HSE06-D3(BJ)//r2SCAN+rVV10 predicts that (1-ethyl-1,4-cyclohexadiene)(ethylbenzene)ruthenium adsorbed on a full inhibitor layer of (dimethylamino)trimethylsilane (bound by SiMe3(NMe2) + H* → SiC3H9* + C2H7N; 2.8 per nm²), less one molecule per cell, on non-crystalline SiO$_{2}$ with 4.1 surface OH groups per square nanometer (1.45 nm² supercell) (remark: not checked against measurements; one patch of a glass that a learned potential made; the slab has a lower form) has an adsorption energy for molecular (undissociated) adsorption, negative if favorable of -0.94 eV.